DFT results

compound	space group	case	method	remark	result
SiGe (F-43m) with Ga on 6.25% of the Ge sites (1.5×10²¹ cm⁻³)	-	ordered alloy, periodic array of neutral dopants, at the undoped r2SCAN lattice, no spin-orbit coupling	TASK on r2SCAN geometries	the same calculation in HSE06 missed its lab check	calculated band-gap change ΔEg for jellium hole doping of the pure host to the same carrier concentration 0.035 eV; hole effective mass from the plasma frequency (undoped host in jellium, same p) 0.322 m0; unscreened free-carrier plasma energy of the dopant-free host under p-type jellium doping to the same carrier concentration 2.50 eV
antiparallel 2L PtS2 at the AbC AcB → AbC BaC sliding midpoint	-	ε_biaxial = +4%, registry given bottom first, anions in caps	rev-vdW-DF2	not checked against measurements; sensitive to the choice of valence shells	total energy minus that of the AbC AcB-stacked structure 29.14 meV per unit cell; interlayer spacing d (between the facing atomic planes) 2.824 Å
Cu2O(100) with 5.6 bridging OH per nm² (a model of copper's native oxide)	-	reaction O-H* + Hf(OtBu)4 → O-Hf(OtBu)3* + tBuOH (Hf(OtBu)4 = tetrakis(tert-butoxo)hafnium), 1.43 nm² cell, gas at 10 Pa	transition-state theory on rev-vdW-DF2//r2SCAN+rVV10	this method missed its lab check on sticking probabilities; crowded by its periodic images; includes a rearrangement of the surface	Arrhenius activation energy Ea with the adsorbed state as initial state, T = 250 °C 0.19 eV; log10 of the forward rate constant from the adsorbed state (s⁻¹) at 250 °C 11.4
Y-doped wurtzite Ga0.75Sc0.25N with Y on 8.33% of cation sites	-	stress-free, single Ga32Sc12Y4N48 special quasirandom structure, collective polarization reversal through the hexagonal-BN-like intermediate	r²SCAN	not checked against measurements	polarization switching barrier 229.7 meV per formula unit; energy of the switched state referenced to the as-built state, dopants staying on the same sites 8.7 meV per formula unit
beta-gallium(III) oxide	No. 12	(H_{i}–N_{O}) defect complex, charge 0, at a 3-fold site of O, Cs symmetry, local vibrational mode: the 2nd highest of 3, a bend or wag of H across its bond to N	RPBE at r2SCAN's lattice	-	ω_harm 1204 1/cm
gas-phase dissociation GaCl2(SMe)⁻ → GaCl2⁻ + SMe	-	-	ωB97M-V//ωB97X-D3(BJ)	not checked against measurements	fragmentation energy at 0 K 1.62 eV
HI adsorbed on the Si-terminated (112) surface of tetragonal MoSi2	-	-	rev-vdW-DF2	some starts fell apart, so it may be short-lived	I–H bond length in the adsorbate 1.65 Å
BSG dielectric containing four boron atoms per 15 silicon atoms (represented by Si30B8O72)	-	reaction B-O + HF → B-F + H-O of one molecule with one B-O bond, encounter complex before reaction at one bond taken as typical, 1.36 Å long, attacked B 3-fold coordinated by O, leaving O attached to 1 B and 1 Si at 143° from the bond	r2SCAN+rVV10	the glass is a bond-switching model	net Bader charge of the boron atom under attack 2.44 e; q_Bader(leaving O) -1.63 e; Bader charge on the F atom of the molecule -0.78 e; AIM charge on the hydrogen atom being transferred 0.75 e
Pt(CH3)3* dissociation into Pt(CH3)2* and CH3* on Pt(111)	-	-	RPBE//rev-vdW-DF2	this method puts whole depositions too far uphill	surface reaction energy ΔE, each adsorbate in its own cell -0.17 eV
free pair of neutral helium and vanadium atoms	-	pair energy minus the sum of the isolated-atom energies, lowest state found	scalar-relativistic Hartree-Fock	not checked against measurements	potential energy of interaction with the atoms 2 Å apart 0.734 eV; potential energy of interaction with the atoms 2.2 Å apart 0.575 eV; potential energy of interaction with the atoms 2.4 Å apart 0.425 eV
amorphous Al2O3 with 7.2×10¹⁴ OH/cm²	-	reaction O-H* + Hf(NMe2)4 → O-Hf(NMe2)3* + HNMe2 (Hf(NMe2)4 = tetrakis(dimethylamido)hafnium) at a full inhibitor layer of butylphosphonic acid (bound by BuPO3H2 + OH* → PC4H10O3* + H2O; 5.4 per nm²), A = 1.11 nm², P = 10 Pa	transition-state theory on optB88-vdW//r2SCAN+rVV10	not checked against measurements; from a constrained structure, not a true saddle; one patch of a glass that a learned potential made; the reference layer relaxed to a lower form; the slab has a lower form; with estimated vibrations	log10 of the forward rate constant from the adsorbed state (s⁻¹) at 250 °C -134.8
gaseous SiCl(NH3)	-	name: amminechlorosilicon	binary-encounter-Bethe (BEB) theory on Hartree-Fock orbitals with an ωB97M-V threshold	not checked against measurements	σ_ion (total, electron impact, 8 eV) 0.648 Å²; σ_ion (total, electron impact, 10 eV) 1.34 Å²; σ_ion (total, electron impact, 12 eV) 2.20 Å²; σ_ion (total, electron impact, 15 eV) 3.84 Å²; σ_ion (total, electron impact, 20 eV) 6.07 Å²; σ_ion (total, electron impact, 30 eV) 8.92 Å²
single Ga impurity atom in amorphous BN with sp² bonding	-	charge state q = +3, electron chemical potential at midgap, average over the cells' most stable sites	PBEsol on r2SCAN geometries	not checked against measurements; the glass is a bond-switching model; the glass settled further in some cells; charge or spin leaves the guest in some cells; an electronic state is unsure; this method may prefer other sites	incorporation energy with respect to bulk Ga 3.47 eV; solution energy (atomic Ga reference) 0.41 eV
Al3Zr (zirconium trialuminide)	No. 221	Zr_{i} center, in an interstitial hole (non-split), lowest formation energy among the sites found	PBEsol + dilute-defect thermodynamics with r2SCAN vibrations	not checked against measurements	log10 of the equilibrium defect concentration per lattice site at 400 °C in the stoichiometric crystal -25.4; log10 ceq (per lattice site) at 400 °C, Al-rich by 0.2 at.% -28.7; log10 ceq (per lattice site) at 400 °C, Zr-rich by 0.2 at.% -22.7
hexagonal gallium(III) nitride	-	Re_{Ga} center, net spin moment: 1 μB for charge +3, 2 μB for charge +2	DD-r2SCAN	-	ε(+2/+3) − Ev 0.58 eV; Ec − ε(+2/+3) 3.11 eV
Si0.5Ge0.5(100)-(2×1), with one H on each dimer atom, then modified (added HF: 1.6 per nm²)	-	recoil ejection of GeH2 from the surface, kick along the outward normal to the group GeH2 as a whole, which has 1 Ge-Ge and 1 Ge-Si bonds to the surface and whose Ge lies 1.34 Å below the highest atom, 1.22 nm² cell at 0 K	r2SCAN+rVV10 on r2SCAN geometries	not checked against measurements	energy to remove a neutral GeH2 fragment to infinity without any relaxation 4.54 eV
W(OH)F4* → WOF4* + H* on the Si-terminated tetragonal WSi2(112) surface	-	-	RPBE//rev-vdW-DF2	-	ETS − EIS, with the adsorbed reactant as initial state 1.35 eV
wurtzite AlN alloyed with Ca and Si at 8.33% and 8.33% of the cation sites, respectively	-	(0001) film, +1% epitaxial strain, one Al40Ca4Si4N48 SQS supercell	GGA-PBEsol	not checked against measurements	longitudinal sound velocity v33^D 9.96 km/s
the gas-phase dissociative ionization e⁻ + SiBrI2 → SiI2 + Br⁺ + 2 e⁻	-	-	PBE0-D3(BJ)//ωB97X-D3(BJ)	not checked against measurements	thermodynamic threshold energy at 0 K 14.20 eV
gas-phase dissociative ionization e⁻ + HfCl3(OiPr) → HfCl2(OiPr)⁺ + Cl + 2 e⁻	-	-	B2GP-PLYP-D3(BJ)//ωB97X-D3(BJ)	not checked against measurements	thermodynamic threshold energy at 0 K 12.26 eV
Ti–N bond cleavage in Ti(OH)3-NH2 (a cluster model of the oxidized titanium nitride surface) by F⁻ in aqueous solution	-	3 additional explicit water molecules, 1 M etchant, pathway in which the metal first binds the incoming group	ωB97M-V/C-PCM//B3LYP-D4	this method missed its lab check; includes the metal's uptake of water; the metal may hold too few waters	relative Gibbs energy of the pre-reactive complex (25 °C, separated reactants as zero) -2.3 kJ mol⁻¹; first transition-state free energy referenced to the reactants at infinite separation (titanium–fluorine bond formation, 25 °C) 7.4 kJ mol⁻¹; intermediate free energy referenced to the free reactants (bond not yet broken, entering group other than water bonded to the metal, 25 °C) -30.9 kJ mol⁻¹; relative free energy of TS2 at 25 °C (Ti-N cleavage, separated reactants taken as zero) -17.6 kJ mol⁻¹; product-complex free energy at 25 °C, referenced to the free reactants -24.2 kJ mol⁻¹
isolated slab with 8 metal-atom layers built from bulk ferroelectric Pca21 ZrO2 in the (101) orientation	-	c as polar axis, positive polar surface functionalized with OH⁻ and negative one with H⁺, areal density 1 per 37 Å² each	one-shot HSE06 on r2SCAN+rVV10 orbitals and geometries	this method missed its lab check; sensitive to the arrangement of H; the k-mesh can miss a band edge	bulk-based ionization potential (IP) of the positive polar face 6.98 eV; ionisation energy I from bulk Ev at the surface with negative bound charge 6.93 eV
the gas-phase oxidative addition RhCl3 + NH3 → RhH(NH2)Cl3	-	-	PW6B95-D3(BJ) on a saddle from the learned potential OrbMol-v2	not checked against measurements; DFT didn't confirm this saddle; a ground state's spin is unsure	relative electronic energy ΔE of the singlet TS (separated reactants as zero) 121.6 kJ mol⁻¹
the reaction Ru(CO)5(g) + 6 Al(C2H5)3(g) → RuAl6(s) + 9 C2H4(g) + 9 C2H6(g) + 5 CO(g)	-	-	rev-vdW-DF2	this method missed its lab check, putting depositions too far uphill	ZPE-uncorrected reaction energy (electronic energies only) 2.37 eV; reaction Gibbs energy at 200 °C with all gaseous species at partial pressures of 1 bar -7.85 eV; reaction Gibbs energy at 300 °C with all gaseous species at partial pressures of 1 bar -9.83 eV; reaction Gibbs energy at 400 °C with all gaseous species at partial pressures of 1 bar -11.76 eV
thermal atomic layer deposition of Ru on Ru(0001) from Ru(CO)5 and N2H4, with Ru(CO)5 dosed first	-	doses: 10 Pa for 2 s then 100 Pa for 10 s, with 5 s purges	a mean-field microkinetic model on optB88-vdW//rev-vdW-DF2 (worse than guessing on published processes)	this model missed its lab check; the model has no sink for the precursor's carbon, so any that stays limits growth; unlimited, CVD-like growth from an endless supply of gas	net Ru deposition per ALD cycle at 100 °C 8.0 atoms/nm²; net Ru deposition per ALD cycle at 400 °C 130000 atoms/nm²
3C-SiC	F-43m	interstitial Pd	HSE	a lower state may be missing; less sure for a partly filled d or f shell; this method missed its lab check	ε(+1/+2) − Ev 0.32 eV; Ec − ε(+1/+2) 1.91 eV; ε(0/+1) − Ev 0.88 eV; donor ionization energy (0/+1) 1.34 eV
cyclo[CH2CH2CH2CH2CH] adsorbed on Al-terminated Al3Ti(110)	-	-	optB88-vdW//rev-vdW-DF2	the same calculation in rev-vdW-DF2 missed its lab check	formation energy relative to CH4(g) and H2(g) 3.68 eV
Pd3P	Pnma	r2SCAN structure, axes c < a < b	LAK + Boltzmann transport with a constant relaxation time	the same calculation in r2SCAN missed its lab check on Hall coefficients for a constant mean free path	ordinary Hall coefficient R0 at 295 K in a weak field parallel to a (negative for electron-like carriers) 0.478 ×10⁻¹⁰ m³/C; weak-field ordinary Hall coefficient at 295 K with the magnetic field along the b axis -1.08 ×10⁻¹⁰ m³/C; 295 K low-field ordinary Hall coefficient (B along c, electrons negative, holes positive) -2.96 ×10⁻¹⁰ m³/C; low-field ordinary Hall constant at 295 K, averaged over field directions (positive if hole-like) -1.19 ×10⁻¹⁰ m³/C
substrate-free film comprising 5 (111) cation planes of the cubic HfO2 crystal (P-43m)	-	adsorbates: none, symmetry: constrained	r2SCAN+rVV10	not checked against measurements; keeps its phase only while its symmetry is held	mean nearest-neighbor cation–anion distance in cation layer 1 from the face with higher E_vac 2.168 Å; mean nearest-neighbor cation–anion distance in cation layer 2 from the face with higher E_vac 2.161 Å; mean nearest-neighbor cation–anion distance in cation layer 3 from the face with higher E_vac 2.164 Å; mean nearest-neighbor cation–anion distance in cation layer 4 from the face with higher E_vac 2.163 Å; mean nearest-neighbor cation–anion distance in cation layer 5 from the face with higher E_vac 2.170 Å
free pair of neutral krypton and antimony atoms	-	lowest-energy spin-unrestricted solution found	scalar-relativistic r2SCAN	-	S² expectation value at an internuclear distance of 0.7 Å 3.76; S² expectation value at an internuclear distance of 0.8 Å 0.76; S² expectation value at an internuclear distance of 0.9 Å 0.76; S² expectation value at an internuclear distance of 1 Å 0.76; S² expectation value at an internuclear distance of 1.1 Å 0.76; S² expectation value at an internuclear distance of 1.2 Å 0.76
NiSi(010) (clean surface, Pnma indexing, b = shortest axis)	-	F atom (bonded to C; one of 6 alike) of intact adsorbed hexafluorobutadiene, areal coverage of 0.89 per square nanometer	PBEsol ΔSCF on r2SCAN+rVV10 geometries	its lab check passed, but had no case like this; the thin slab distorts; the surface is metastable, as it has a lower form; at best metastable, as a reacted form is lower	F 1s XPS peak position on a Fermi-referenced binding-energy scale calibrated with one measured line 686.17 eV
gas-phase protolysis IrCp(CO)2 + HI → IrI(CO)2 + CpH	-	-	ωB97X-D3(BJ)	-	distance between the newly bonded Ir and I atoms in the first product 2.52 Å; Ir-I Mayer BO (bond formed, product 1) 1.04; partial atomic charge (Hirshfeld) on Ir in product 1 0.05 e; length of the newly formed H–C bond in the second product 1.11 Å; second-product Mayer bond order for the newly created H–C bond 0.92